DFT results

| crystal | symmetry | system | method | enthalpy of solution of Ge substituting for Pt [eV] | E_sol(Ge_Pt) at the solubility limit [eV] | change in supercell volume on replacing one platinum atom with germanium [Å^3] | binding energy between a vacancy and substitutional germanium on the platinum site [eV] |
|---|---|---|---|---|---|---|---|
| Pt2Si | I4/mmm | dilute Ge solute | r2SCAN | 1.84 | 1.90 | 3.5 | 0.50 |